Simulation summary

Task: estimate the PBEsol result for substitutional rhenium on the manganese site in orthorhombic MnFe₄B₂P (space group Fmmm) (1 out of 4).
Answer: density of states within about 0.4 eV of the Fermi level 0.899 states/eV per atom, spin polarisation near the Fermi level -21.09 %, net spin moment of the cell 29.08 μB and largest spin moment on one atom 1.952 μB

Q: What does PBEsol give for a (112̄0)-oriented rhombohedral ScCrAs₂ surface (space group R3̄m) (film 7.5 angstroms in thickness)?
A: The work function is 4.45 eV.

Q: What does r2SCAN give for substitutional cadmium on the lithium site in tetragonal Li₂SrSnSe₄ (space group I4̄2m) (1 out of 8)?
A: The lattice constant a is 7.076 Å, the lattice constant c is 8.355 Å, the mean distance from the doped site to its 4 nearest neighbours is 2.674 Å and the change in volume per atom is 1.700 %.

Task: estimate the DD-r²SCANH result for substitutional iron on the tin site in cubic tin disulfide (space group Fd3̄m) (25% Fe substitution) (remark: doubtful).
Answer: theoretical widest gap near the Fermi level 1.037 eV
Experiment gives undoped SnS2 (CdI2 type, P-3m1) a band gap of 2.22 eV (single crystal, 300 K, indirect, allowed transitions, optical absorption).